crystal & symmetry & system & theory & remark & result \\
\hline
the reaction TiCpCl2* → TiCl2* + (Cp)* on Si-terminated TiSi(210) (axes b < c < a) & - & - & rev-vdW-DF2 & this method missed its lab check; DFT didn't follow the whole path & E$_{TS}$ − E$_{IS}$, with the adsorbed reactant as initial state 1.17 eV \\
the reaction AlH3(N(CH3)3)* → AlH3* + N(CH3)3* on Al-terminated θ-CuAl2(001) precovered with 1.1 iPr-amd per nm² & - & 1.83 nm² cell, iPr-amd: N,N'-diisopropylacetamidinate & optB88-vdW//rev-vdW-DF2 & the same calculation in rev-vdW-DF2 missed its lab check on clean surfaces' barriers & E$_{TS}$ − E$_{IS}$, with the adsorbed reactant as initial state 0.67 eV; saddle-point energy with respect to the gaseous reactant -0.79 eV \\
α-quartz silica & - & complex formed by a Cu interstitial and a Ga-on-Si substitution, charge +1, spin 1/2, about C1 symmetry, nucleus: O with 1 Si at 1.64 Å, 1 Ga at 1.90 Å and 1 Cu at 1.97 Å, 1.97 Å from the atom with the most spin & hybrid DFT (HSE06) & - & atomic p spin population ρ$_{p}$ (PAW sphere) 0.065 electrons \\
Sb$_{2}$Te$_{3}$ (antimony telluride) & - & struck Sb lattice atom, tetradymite-type host, struck atom bonded to 6 Te, 140-atom supercell, 0 K, lattice from r2SCAN+rVV10, kick about 3° from [11-20], 43° from a neighbour bond, straight-line path 0.2 Å from the Sb atom 4.3 Å ahead, one MD trajectory after a 7.57 eV recoil & r2SCAN molecular dynamics & - & ΔE$_{pot}$ at 79.7 fs (relative to the pristine crystal) 3.30 eV; ΔE$_{pot}$ at 115.28 fs (relative to the pristine crystal) 4.85 eV; ΔE$_{pot}$ at 175.28 fs (relative to the pristine crystal) 4.76 eV; ΔE$_{pot}$ at 257.78 fs (relative to the pristine crystal) 5.75 eV; ΔE$_{pot}$ at 385.28 fs (relative to the pristine crystal) 4.53 eV; ΔE$_{pot}$ at 572.78 fs (relative to the pristine crystal) 4.33 eV \\
wurtzite-structure GaN containing 12.5 at.% magnesium and 12.5 at.% tin relative to total cations & - & zero stress, one Ga$_{36}$Mg$_{6}$Sn$_{6}$N$_{48}$ special quasirandom structure (SQS) & hybrid DFT (HSE06) & this method missed its lab check & calculated energy gap (counting any defect levels) 2.11 eV \\
In-Zn-O in the amorphous phase (In:Zn at. ratio 5:1) & - & O atom (bonded to 3 In; 3.20 Å from the defect) at an O vacancy holding two H (charge 0; as two H on metals; the missing O was bonded to 3 In; nearest metals In at 2.0 Å, In at 2.3 Å, In at 2.5 Å, Zn at 2.9 Å and In at 3.4 Å) & HSE06 on r2SCAN geometries & such values missed their lab check; a learned potential made the glass & ¹⁷O NMR quadrupolar coupling parameter C_Q 5.28 MHz \\
clean (100) facet of the cubic polymorph of TaN (distorted structure) & - & surface Ta atom (bonded to 5 N, and to I of the adsorbate; 0.6 Å below the adsorbate-free surface's top heavy atom; one of 2 alike) beside reacted HI (split into I (on Ta) and H (on Ta)), 0.65 nm⁻² coverage & r2SCAN+rVV10 & the thin slab distorts; the surface is metastable, as it has a lower form; other products may be lower & shortest Ta–N bond 2.17 Å; longest Ta–N bond length 2.38 Å; substrate–adsorbate bond distance d(Ta–I) 2.97 Å \\
cyclic C(CHC)CCHCHCH adsorbed on Al-terminated Ni$_{2}$Al$_{3}$(10-11) & - & - & rev-vdW-DF2 & - & sum of net atomic Bader charges over the adsorbate -3.49 e; work function shift on adsorption at 1 adsorbate per 1.21 nm² 0.14 eV; highest-frequency harmonic mode of the adsorbate 3111 cm-1 \\
pyridine adsorbed on β-Si3N4(10-10) with 4.5 NH2 and 4.5 NH per nm² & - & non-dissociative adsorption, θ = 0.76 nm⁻² & RPBE-D3//r2SCAN+rVV10 & not checked against measurements & adsorption energy (negative if bound) -0.65 eV \\
freestanding (110)-oriented rutile TiO$_{2}$ (P42/mnm) film 6 cation layers thick & - & 1 Zn_Ti and 1 V_O in a bare 2×1 cell of 38 Å², dopants in the first subsurface cation layer & LDA on r2SCAN+rVV10 geometries & the same calculation in r2SCAN+rVV10 missed its lab check & segregation energy relative to the film midplane, with E$_{seg}$ < 0 meaning segregation is favourable 0.273 eV per Zn \\
aqueous reaction of water with the InP model cluster In(OH)$_{2}$(H$_{2}$O)-PH$_{2}$ that breaks the In–P bond & - & hydrolysis pathway, in pure water, 3 extra water molecules treated explicitly & LC-ωPBE-D3(BJ)/SMD//B3LYP-D4 & this method missed its lab check; includes the metal's uptake of water; the metal may hold too few waters & reactant-complex free energy at 25 °C, referenced to the free reactants -6.8 kJ/mol; Gibbs free energy change from the separated reactants to the product complex at 25 °C 20.0 kJ/mol \\
bilayer of BiTeI (Te-Bi-I from the bottom) on BiTeI (I-Bi-Te from the bottom) in AcB CaB stacking & - & registry given bottom first, anions in caps & HSE06 on r2SCAN+rVV10 geometries & not checked against measurements & avg. ESP at upper-layer atoms minus avg. ESP at lower-layer atoms -37.4 mV \\
clean W(110) surface & - & F atom (bonded to W; F-W 1.84 Å; one of 2 alike) of intact adsorbed WF6, 0.88 nm⁻² coverage & PBEsol ΔSCF on r2SCAN+rVV10 geometries & its lab check passed, but had no case like this; at best metastable, as a reacted form is lower & F 1s BE (vs. E$_{F}$, one-point calibration to experiment) 684.78 eV \\
β-gallium oxide & - & Re-on-Ga substitution, Ga site, CN = 4 (O), d$_{avg}$ = 1.84 Å, M = 0 μB (q = +4), 1 μB (q = +3), metastable at q = +3 & HISS & such values missed their lab check & E$_{rel}$ (q = +4, from the q = +3 geometry) 1.47 eV; E$_{rel}$ (q = +3, from the q = +4 geometry) 1.71 eV \\
Ga-Zn-O in the amorphous phase (Ga:Zn at. ratio 1:1) & - & O atom (bonded to 1 Ga and 3 Zn; 2.58 Å from the defect) at interstitial H (charge -1; as a hydroxyl; nearest metals Zn at 2.4 Å, Zn at 2.5 Å, Ga at 2.6 Å, Ga at 2.8 Å and Zn at 3.0 Å) & DFT (r2SCAN) & not checked against measurements; a learned potential made the glass; metals trap two of the electrons; includes a lasting rearrangement of the glass; without the cell's charged background, about 0.2 eV higher per unit of positive charge; with the core hole its sign may differ & O 1s binding energy shift in the initial-state approximation, relative to the O mean in the pristine film -0.34 eV; initial-state chemical shift of the O 1s XPS binding energy from the same atom's defect-free value -0.05 eV \\
clean (0001)-oriented α-Al$_{2}$O$_{3}$ surface & - & C atom (bonded to H, O and 2 C; one of 4 alike) of intact adsorbed Ti(OiPr)4, 0.73 nm⁻² coverage & PBEsol ΔSCF on r2SCAN+rVV10 geometries & not checked against measurements & core-level C 1s binding-energy shift (relative to C bonded to H, O and 2 C in gaseous Ti(OiPr)4) -0.26 eV \\
the reaction SiH3N(CH3)2* → N(CH3)2* + SiH3* on Si-terminated NbSi2(10-12) precovered with 5.2 I per nm² & - & 1.53 nm² cell & harmonic transition-state theory on RPBE//rev-vdW-DF2 & the layer rearranges into a higher form than its reference, and a lower one may exist; may be too fast, as any rise to the separated fragments isn't counted; further bonds break past the saddle & log10 of the reactive sticking probability at 300 °C, assuming no blocking by the layer -26.8 \\
wurtzite gallium nitride & P6$_{3}$mc, No. 186 & complex formed by a Be-on-Ga substitution and a B-on-Ga substitution, charge 0, Cs symmetry, local vibrational mode: the 3rd highest of 11 & DFT (r2SCAN) & may lie within the host's longitudinal optical band & proportion of the vibrational mode's kinetic energy localised on the beryllium of the defect 0.46; fractional contribution to the kinetic energy of the mode from one nitrogen atom located 1.71 Å from the defect beryllium 0.12; fractional contribution to the kinetic energy of the mode from one nitrogen atom located 1.70 Å from the defect beryllium 0.10; fractional contribution to the kinetic energy of the mode from one nitrogen atom located 1.69 Å from the defect beryllium 0.06; proportion of the vibrational mode's kinetic energy localised on the boron of the defect 0.05; angle of the mode eigenvector to the crystallographic c axis at the defect's beryllium atom 90 ° \\
Ga-Zn-O in the amorphous phase (Ga:Zn at. ratio 2:1) & - & O atom (bonded to 2 Ga and 1 Zn; 2.98 Å from the defect) at an O vacancy holding one H (charge +1; as H on metal; the missing O was bonded to 3 Ga; nearest metals Ga at 1.6 Å, Ga at 2.2 Å, Ga at 2.7 Å, Zn at 3.2 Å and Ga at 3.5 Å) & HSE06 on r2SCAN geometries & such values missed their lab check; a learned potential made the glass & ¹⁷O NMR quadrupolar coupling parameter C_Q 5.40 MHz \\
AbC CbA antiparallel heterostructure with MgCl$_{2}$ as the upper layer and SnS$_{2}$ as the lower layer & - & bottom-up stacking notation, uppercase anions, strained into a commensurate 1×1 cell & HSE06-D3(BJ) on r2SCAN+rVV10 geometries & not checked against measurements; sensitive to the layer spacing, which this method didn't relax & stacking energy with respect to AbC AcB 71.17 meV per unit cell \\
SiC (silicon carbide) & P6$_{3}$mc, No. 186 & nickel on the silicon sublattice at a threading edge dislocation with b = 1/3⟨11-20⟩, 4H polytype, b = 1/3⟨11-20⟩, line direction [0001], slip plane (1-100), lowest-energy core found, defect spacing 10.1 Å along the line & DFT (r2SCAN) & this method missed its lab check in Si; may not be converged with the cell's size; a better reconstructed core would probably bind less & defect–dislocation interaction energy at defect charge q = -1, with attraction counted as positive 2.53 eV; defect–dislocation interaction energy at defect charge q = 0, with attraction counted as positive 2.74 eV \\
zinc-blende indium phosphide & - & Ge-on-P substitution, spin state with total moment 1 μB for defect charge 0 and 0 μB for defect charge -1 & HISS & such barriers missed their lab check, and real ones can be far lower & classical barrier for electron capture at charge state 0 (configuration-coordinate diagram) 0.55 eV \\
Ga-Zn-O in the amorphous phase (Ga:Zn at. ratio 1:2) & - & Ga atom (with a share of the trapped electrons; neighbours O at 1.84, 1.88 and 1.92 Å; nearest metal Zn at 2.53 Å; 1.54 Å from the defect) at an O vacancy (charge 0; the missing O was bonded to 2 Ga and 2 Zn; nearest metals Ga at 1.5 Å, Zn at 1.5 Å, Ga at 1.9 Å, Zn at 2.9 Å and Ga at 3.5 Å) & HSE06 on r2SCAN geometries & such values missed their lab check; a learned potential made the glass; the sign means little, as η is near 1 & quadrupole interaction constant C_Q of the ⁷¹Ga nucleus 14.9 MHz; quadrupolar asymmetry 0.93 \\
In-Ga-O in the amorphous phase (In:Ga at. ratio 1:2) & - & O atom (bonded to 1 In and 2 Ga; 3.40 Å from the defect) at interstitial H (charge -1; as a hydroxyl; nearest metals Ga at 2.3 Å, Ga at 2.5 Å, In at 2.5 Å, Ga at 2.9 Å and In at 3.0 Å) & HSE06 on r2SCAN geometries & such values missed their lab check; a learned potential made the glass; metals trap two of the electrons, and in HSE06 such forms are almost never as stable as charge +1; includes a lasting rearrangement of the glass & ¹⁷O NMR quadrupolar coupling parameter C_Q 5.94 MHz \\
C (carbon) & Fd-3m, No. 227 & complex formed by a substitutional S atom and a substitutional Mg atom, charge -1, spin 1/2, about Cs symmetry, nucleus: C with 3 C at 1.52 to 1.54 Å and 1 S at 1.71 Å, 1.71 Å from the atom with the most spin, mean of 2 alike & hybrid DFT (HSE06) & this charge is never the stable one; probably depends on the cell's size & A$_{iso}$(¹³C) 32.5 MHz; ¹³C anisotropic hyperfine parameter b (A∥ = a + 2b) 0.99 MHz; Voronoi spin population of the atom 0.020 electrons; N$_{s}$↑ − N$_{s}$↓ in the atom's PAW sphere 0.004 electrons; atomic p spin population ρ$_{p}$ (PAW sphere) -0.001 electrons \\
amorphous HfO2 on amorphous Al2O3 & - & O vacancy with added F (charge +1; 0.1 Å into the amorphous Al2O3 from the interface; nearest its centre are F at 0.0 Å, Al at 1.9 Å and Hf at 2.1 Å) in a stack & PBEsol on HSE06 geometries & atoms' shifts narrowly missed their lab check; one small model of the interface; includes a wider rearrangement of the stack; atoms move off their sites & defect-induced Al 2p XPS binding energy shift in the initial-state approximation for the one atom of the lower-valued of 2 types located 3.3 Å from the center of the defect -0.08 eV; initial-state contribution to the defect-induced Al 2p binding-energy shift ΔE$_{B}$ of an individual atom 3.3 Å from the defect center (algebraically higher of 2 distinct shifts at that distance) 0.04 eV; initial-state O 1s BE with the defect minus that without it, for one atom 3.3 Å from the defect center 0.09 eV \\
(2×1)-reconstructed Si(100) carrying one Cl on every dimer atom & - & etch step (*Ge)SiCl3 + *Si-Cl → *Ge-*Si + SiCl4(g), where the two that stay were already bonded before the step (SiCl4 leaving, with a neighbour's Cl; once the site has reacted with 2 Cl2; Ge in place of two of the site's Si neighbours), in-plane supercell area: 1.18 nm2 & rev-vdW-DF2//r2SCAN+rVV10 & not checked against measurements; includes the strain of a crowded layer & surface reaction energy before product desorption -0.82 eV \\
hydroxylated monoclinic HfO$_{2}$(-111) with terminal and bridging OH densities of 2.3 and 2.3 nm⁻² respectively & - & band of the antisymmetric Hf-O stretch of O bonded to three Hf (mixed with the antisymmetric Hf-O stretch of O bonded to two Hf; skeletal bend at Hf bonded to seven O; one mode per cell) at the reacting site after the step (O)2HfCl2* + H2O → (O)2HfCl(OH)* + HCl (earlier: HfCl4 binds at O-H and loses Cl as HCl, then the grafted group loses Cl as HCl to another O-H), slab model with a cell area of 1.3 nm² & DFT (PBEsol) & the product may have lower forms & average length of the stretching bonds 1.957 Å \\
MgO (magnesium oxide) & Fm-3m, No. 225 & Pd-on-Mg substitution, charge +1, spin 1/2, about D4h symmetry, nucleus: Mg with 6 O at 2.07 to 2.15 Å, 3.01 Å from the atom with the most spin, mean of 8 alike & hybrid DFT (HSE06) & the isotropic part lacks core polarization & smallest-magnitude principal value of the ²⁵Mg hyperfine tensor 0.35 MHz; ²⁵Mg principal hyperfine coupling constant of intermediate magnitude 0.66 MHz; principal value of A(²⁵Mg) with the greatest magnitude 0.74 MHz \\
dissociation H$_{2}$O$_{2}$* → OOH* + H* on the Mo(110) surface precovered with 1.1 toluene molecules per nm² & - & periodic surface cell of 1.75 square nanometres & r2SCAN+rVV10//rev-vdW-DF2 & the same calculation in rev-vdW-DF2 missed its lab check on clean surfaces' barriers; only an estimate, as no saddle converged; a reactant or product has no intact minimum & saddle-point energy with respect to the gaseous reactant -0.85 eV \\
HfC (hafnium carbide) & Fm-3m, No. 225 & vacancy-assisted W migration, occupying the Hf lattice site, associated with a missing Hf atom & DFT (r2SCAN) & this method missed its lab check; a lower path may be missing & Q at fixed vacancy concentration 5.40 eV \\
the gas-phase protolysis BBr3 + H2O2 → BBr2OOH + HBr & - & - & ωB97M-V//ωB97X-D3(BJ) & - & Eckart tunnelling factor κ at 100 °C for the highest TS 2.7; Eckart tunnelling factor κ at 200 °C for the highest TS 1.8; Eckart tunnelling factor κ at 300 °C for the highest TS 1.5; Eckart tunnelling factor κ at 400 °C for the highest TS 1.3 \\